DFT results

With r²SCAN+rVV10, we obtain for the reaction toluidine → C7H8N* + H* (by N-H scission, opening one of the surface's Si-N bonds; toluidine = p-toluidine) on amorphous Si3N4 with 4.3 NH2 and 4.3 NH per nm² (1.16 nm² cell) (remark: its edge-sharing tetrahedra may be unusually reactive; one patch of a glass that a learned potential made; the slab has a lower form) a product-state length of the newly formed H–N bond of 1.01 Å and a product-state length of the newly formed N–Si bond of 1.74 Å.
Calculations on the reaction PhPO3H2 → C6H6O3P* + H* (by O-H scission, with the H going to the surface's N; PhPO3H2 = phenylphosphonic acid) on bare TiN(100) surface (cell footprint 1.16 nm²) with r²SCAN+rVV10 yield a product-state length of the newly formed H–N bond of 1.02 Å.